compound & case & method & remark & result \\
\hline
methylated amorphous SiO2 (a model of SiOCH), with 2.8 Si-CH3 and 1.4 OH per nm² & reaction O-H* + Ta(NMe2)5 → O-Ta(NMe2)4* + HNMe2 (Ta(NMe2)5 = pentakis(dimethylamido)tantalum) at a full inhibitor layer of bis(dimethylamino)dimethylsilane (bound by SiMe2(NMe2)2 + H* → SiC4H12N* + C2H7N; 0.7 per nm²), 1.45 nm² cell, gas at 10 Pa & transition-state theory on HSE06-D3(BJ)//r2SCAN+rVV10 & not checked against measurements; from a constrained structure, not a true saddle; one patch of a glass that a learned potential made; the slab may have a lower form; with estimated vibrations & common logarithm of the net per-site reaction rate in s⁻¹ at 150 °C, competition from other reactions ignored -6.2; common logarithm of the net per-site reaction rate in s⁻¹ at 250 °C, competition from other reactions ignored -5.4; common logarithm of the net per-site reaction rate in s⁻¹ at 350 °C, competition from other reactions ignored -4.8 \\
bare tungsten(110) & reaction Hthd → thd* + H* (by O-H scission; Hthd = 2,2,6,6-tetramethyl-3,5-heptanedione (enol)), 1.48 nm² supercell, gas pressure 10 Pa & transition-state theory on r2SCAN+rVV10 & this method missed its lab check on sticking probabilities; with estimated vibrations & common logarithm of the net per-site reaction rate in s⁻¹ at 150 °C, competition from other reactions ignored 3.0; common logarithm of the net per-site reaction rate in s⁻¹ at 250 °C, competition from other reactions ignored 4.1; common logarithm of the net per-site reaction rate in s⁻¹ at 350 °C, competition from other reactions ignored 4.2; common logarithm of the net per-site reaction rate in s⁻¹ at 450 °C, competition from other reactions ignored 4.2 \\
bare ruthenium(0001) & reaction CoCp2 → C10H9Co* + H* (by C-H scission; CoCp2 = bis(cyclopentadienyl)cobalt), 1.01 nm² supercell, gas pressure 10 Pa & transition-state theory on r2SCAN+rVV10 & this method missed its lab check on sticking probabilities; assumes that the H is carried off & common logarithm of the net per-site reaction rate in s⁻¹ at 150 °C, competition from other reactions ignored 4.3; common logarithm of the net per-site reaction rate in s⁻¹ at 250 °C, competition from other reactions ignored 4.2; common logarithm of the net per-site reaction rate in s⁻¹ at 350 °C, competition from other reactions ignored 4.2; common logarithm of the net per-site reaction rate in s⁻¹ at 450 °C, competition from other reactions ignored 4.2 \\
amorphous Al$_{2}$O$_{3}$ with 7.2×10¹⁴ OH/cm² & reaction O-H* + MoOF4 → O-MoOF3* + HF at a full inhibitor layer of aniline (bound by aniline + OH* → C6H6N* + H2O; 4.5 per nm²), 1.11 nm² supercell, gas pressure 10 Pa & transition-state theory on rev-vdW-DF2//r2SCAN+rVV10 & not checked against measurements; from a constrained structure, not a true saddle; includes a rearrangement of the surface; one patch of a glass that a learned potential made; other bonds change too; the slab has a lower form; the true top may be higher; with estimated vibrations & common logarithm of the net per-site reaction rate in s⁻¹ at 250 °C, competition from other reactions ignored -17.9; common logarithm of the net per-site reaction rate in s⁻¹ at 400 °C, competition from other reactions ignored -14.1; common logarithm of the net per-site reaction rate in s⁻¹ at 550 °C, competition from other reactions ignored -11.7 \\